Calculated properties

[r2SCAN] monoclinic F1 La2 O4 Tl1 (C2/m): Debye temperature Θ_D from the average sound velocity = 336.8 K
[PBEsol] CsKO2Cl (Cm): Debye temperature Θ_D from the average sound velocity = 167.8 K
[PBEsol] trigonal Al1 Mo2 (P-3m1): Debye temperature Θ_D from the average sound velocity = 450.3 K
[LDA] orthorhombic Br1 Cs2 H3 K2 (Pmmm): Debye temperature Θ_D from the average sound velocity = 174.0 K
[PET-OMat-S (machine-learned potential)] orthorhombic Al1 La1 S2 (Pmn21): Debye temperature Θ_D from the average sound velocity = 338.9 K
[PBEsol] monoclinic Au2 Br3 I1 Rb6 (C2): Debye temperature Θ_D from the average sound velocity = 113.5 K
[PBEsol] tetragonal Al1 Au1 Se2 (P42/m): Debye temperature Θ_D from the average sound velocity = 120.9 K
[PBEsol] CsCl3 (R-3m): Debye temperature Θ_D from the average sound velocity = 141.5 K
[MACE-MPA-0 (machine-learned potential)] cubic Ba1 Ir1 Ni1 O6 Sr1 (F-43m): Debye temperature Θ_D from the average sound velocity = 410.5 K
[PBEsol] tetragonal Ag1 In1 Zn1 Zr1 (P4mm): Debye temperature Θ_D from the average sound velocity = 278.1 K
[PBEsol] OsGaTl (I4mm): Debye temperature Θ_D from the average sound velocity = 249.9 K
[HSE06] tetragonal K2 O4 Te1 (I4/mmm): Debye temperature Θ_D from the average sound velocity = 434.6 K